In3AlNP3 (space group #38)
functional: SevenNet-0 (machine-learned potential)
shear modulus (Hill average): 17.42 GPa
Young's modulus (Hill average): 48.14 GPa
Poisson's ratio (Hill average): 0.382
Vickers hardness (empirical estimate): 2.630 GPa
longitudinal speed of sound in a polycrystal: 4.480 km/s
transverse speed of sound in a polycrystal: 1.958 km/s

Sc2InS (space group #166)
functional: PET-MAD-S 1.6 (machine-learned potential)
shear modulus (Hill average): 46.56 GPa
Young's modulus (Hill average): 115.3 GPa
elastic constant C11: 127.7 GPa
elastic constant C12: 30.98 GPa
elastic constant C13: 53.20 GPa
elastic constant C33: 132.5 GPa

Fe5Pt6Ni (space group #65)
functional: PET-OMat-S (machine-learned potential)
shear modulus (Hill average): 83.55 GPa
Young's modulus (Hill average): 219.2 GPa
Poisson's ratio (Hill average): 0.311
longitudinal speed of sound in a polycrystal: 4.509 km/s
transverse speed of sound in a polycrystal: 2.359 km/s
elastic Debye temperature: 326.7 K

CoNiPd2 (space group #187)
functional: MACE-MPA-0 (machine-learned potential)
shear modulus (Hill average): 69.10 GPa
Young's modulus (Hill average): 182.3 GPa
elastic constant C11: 268.6 GPa
elastic constant C12: 137.2 GPa
elastic constant C13: 97.74 GPa
elastic constant C33: 308.0 GPa

BaAlCuTe2Se (space group #36)
functional: PET-OMat-S (machine-learned potential)
shear modulus (Hill average): 10.01 GPa
Young's modulus (Hill average): 25.58 GPa
Poisson's ratio (Hill average): 0.277
longitudinal speed of sound in a polycrystal: 2.408 km/s
transverse speed of sound in a polycrystal: 1.337 km/s
elastic Debye temperature: 146.4 K

Nb6AlAu (space group #200)
functional: PET-OMAD-S (machine-learned potential)
shear modulus (Hill average): 52.98 GPa
Young's modulus (Hill average): 142.7 GPa
elastic constant C11: 267.9 GPa
elastic constant C12: 98.05 GPa
elastic constant C44: 38.26 GPa
Poisson's ratio (Hill average): 0.346

Sn2Pb7Si (space group #8)
functional: PET-OMAD-S (machine-learned potential)
shear modulus (Hill average): 12.13 GPa
Young's modulus (Hill average): 32.47 GPa
Poisson's ratio (Hill average): 0.339
longitudinal speed of sound in a polycrystal: 2.555 km/s
transverse speed of sound in a polycrystal: 1.263 km/s
elastic Debye temperature: 126.1 K

Zn2SbFe3O8 (space group #166)
functional: PET-OMat-S (machine-learned potential)
shear modulus (Hill average): 62.03 GPa
Young's modulus (Hill average): 161.5 GPa
elastic constant C11: 216.9 GPa
elastic constant C12: 100.2 GPa
elastic constant C13: 78.75 GPa
elastic constant C33: 275.6 GPa

AlPd2Cu (space group #123)
functional: EAM (force field)
remark: doubtful: it relaxed to a cell whose proportions differ from the given one's by over 8%
shear modulus (Hill average): 43.02 GPa
Young's modulus (Hill average): 117.0 GPa
elastic constant C11: 176.7 GPa
elastic constant C12: 127.0 GPa
elastic constant C13: 119.4 GPa
elastic constant C33: 163.7 GPa

TiMo2Si2C5 (space group #156)
functional: PET-OMAD-S (machine-learned potential)
shear modulus (Hill average): 54.49 GPa
Young's modulus (Hill average): 150.4 GPa
elastic constant C11: 327.5 GPa
elastic constant C12: 143.1 GPa
elastic constant C13: 136.2 GPa
elastic constant C33: 409.0 GPa

Rb2LiScH6 (space group #225)
functional: PBEsol
shear modulus (Hill average): 16.58 GPa
Young's modulus (Hill average): 40.42 GPa
Poisson's ratio (Hill average): 0.219
longitudinal speed of sound in a polycrystal: 4.213 km/s
transverse speed of sound in a polycrystal: 2.526 km/s

Hf4Pt3Au (space group #6)
functional: SevenNet-0 (machine-learned potential)
shear modulus (Hill average): 21.85 GPa
Young's modulus (Hill average): 62.48 GPa
Poisson's ratio (Hill average): 0.430
longitudinal speed of sound in a polycrystal: 3.313 km/s
transverse speed of sound in a polycrystal: 1.163 km/s
elastic Debye temperature: 146.9 K

Sr3HfSnO7 (space group #107)
functional: MACE-MPA-0+D3(BJ) (machine-learned potential)
shear modulus (Hill average): 77.99 GPa
Young's modulus (Hill average): 196.8 GPa
elastic constant C11: 272.7 GPa
elastic constant C12: 56.17 GPa
elastic constant C13: 79.18 GPa
elastic constant C33: 263.7 GPa

Hf2PdPtGe2 (space group #26)
functional: MACE-MPA-0 (machine-learned potential)
shear modulus (Hill average): 76.72 GPa
Young's modulus (Hill average): 201.5 GPa
Poisson's ratio (Hill average): 0.314
longitudinal speed of sound in a polycrystal: 4.649 km/s
transverse speed of sound in a polycrystal: 2.423 km/s
elastic Debye temperature: 313.8 K

AlB2 (space group #191)
functional: MACE-MPA-0 (machine-learned potential)
shear modulus (Hill average): 70.65 GPa
Young's modulus (Hill average): 193.4 GPa
elastic constant C11: 439.3 GPa
elastic constant C12: 193.1 GPa
elastic constant C13: 150.3 GPa
elastic constant C33: 363.7 GPa
measured: Young's modulus = 500 GPa (single crystal, platelets, tensile, in platelet plane)

HgCd4S5 (space group #82)
functional: PET-OMat-S+D3(BJ) (machine-learned potential)
shear modulus (Hill average): 16.41 GPa
Young's modulus (Hill average): 44.96 GPa
elastic constant C11: 75.22 GPa
elastic constant C12: 46.12 GPa
elastic constant C13: 51.69 GPa
elastic constant C33: 69.58 GPa